DFT results

optPBE-vdW gives orthorhombic intermetallic Pt10CuNi in Imm2 (remark: doubtful) a V/N of 15 Å³ per atom.